{"formula": "MgGe0.375Si0.625N2", "sg": "Pna21", "case": "random substitutional alloy", "xc": "HSE06 hybrid DFT", "calculated Eg [eV]": 5.0}